First-principles data

Task: estimate the PBE result for orthorhombic HfWSbP (Imm2, No. 44).
Answer: longest distance from Sb to its first shell of neighbours 2.893 Å

Task: estimate the PBEsol result for Ga2Al4As3Sb3 (Cm) (-0.75% biaxial strain in the (100) plane).
Answer: longest distance from Sb to its first shell of neighbours 2.661 Å and strain normal to the (100) plane 0.738 %

Task: estimate the PBEsol result for orthorhombic In4Ga2As3Sb3 (Amm2, No. 38) (at 4.5 GPa).
Answer: longest distance from Sb to its first shell of neighbours 3.000 Å and change in volume -7.681 %

Task: estimate the r2SCAN result for monoclinic Ba2Sb2O5 (P21/c, No. 14) (+1% biaxial strain in the (001) plane).
Answer: longest distance from Sb to its first shell of neighbours 2.114 Å and strain normal to the (001) plane -0.615 %